First-principles data

r2SCAN+D3(BJ)+SOC gives an As atom occupying a Si lattice site (5-fold site) in tetragonal YIrSi₃ (I4mm) (1 in 15) a N(E) within ~0.4 eV of E_F of 0.273 states/eV per atom.
r2SCAN meta-GGA gives monoclinic PbGeI₄ (C2/m) a computed minimum direct energy gap of 2.378 eV.